First-principles data

formula, symmetry, method, result
Fr2Cu3ZrF12 (francium copper zirconium fluoride), R-3m, r²SCAN shifted to the HSE06 gap, "direct-transition absorption onset at α = 1 × 10⁴ cm⁻¹ 5.00 eV; calculated absorption onset energy minus bandgap 0.29 eV; direct-transition absorption onset at α = 10 × 10⁴ cm⁻¹ 5.76 eV; α_dir(589 nm) 0.00 per μm; ideal solar cell efficiency η (thickness L = 0.5 μm, direct absorption) 0.0 %"
La5In2Bi2, Cmce, r²SCAN+rVV10, calculated bandgap energy 0.00 eV
Sr3ScSn2O9 (strontium scandium tin oxide), P-3m1, r2SCAN, stiffness matrix element C11 258 GPa; stiffness matrix element C12 93.6 GPa; stiffness matrix element C13 107 GPa; stiffness matrix element C33 248 GPa; stiffness matrix element C44 97.0 GPa; stiffness matrix element C14 -19.2 GPa
ScZr2Zn2, P4/mbm, r2SCAN, E_f -0.22 eV atom⁻¹
Sr2CuAu3Ge4 (strontium copper gold germanide), P-4m2, r2SCAN, real part ε1 of the complex permittivity for 633 nm light -6.4; imaginary dielectric function ε2(633 nm) 9.4
BaWF6, C2/m, r²SCAN+U, volume 15.1 Å^3/atom
Na3Ag2Sn4 intermetallic, C2/m, r2SCAN, distance between the nearest silver and tin atoms 2.77 Å; distance between the nearest sodium and silver atoms 3.13 Å; distance between the nearest sodium and tin atoms 3.24 Å
Cs2CePa2Se6 (cesium cerium protactinium selenide), C2/m, r²SCAN+rVV10, net magnetization 0.12 T; electron spin polarisation at εF 100 %
NiPt3Cu2 intermetallic, P4/mmm, r2SCAN, "plasma frequency ωp 5.52 eV; vF,rms 4.84 ×10⁵ m/s; ρλ 8.93 ×10⁻¹⁶ Ω m²; smallest intraband plasma frequency 3.94 eV; largest principal value of ωp 6.16 eV; ρλ product along the best axis 6.98 ×10⁻¹⁶ Ω m²"
RaLa2Cr2O7 (radium lanthanum chromium oxide), I4/mmm, r²SCAN+U, distance between the nearest chromium and oxygen atoms 1.99 Å; distance between the nearest lanthanum and oxygen atoms 2.37 Å; distance between the nearest radium and oxygen atoms 2.80 Å
Cu2Ge(PO4)2(OH)2·4H2O, P21/c, r2SCAN, spacing between the uppermost valence band and the next one of like spin 0.00 eV
CeY2UO8 (cerium yttrium uranium oxide), Pmmm, r2SCAN, average Bader volume of Ce 14.9 Å³; average Bader volume of Y 11.8 Å³; average Bader volume of U 13.7 Å³; average Bader volume of O 12.5 Å³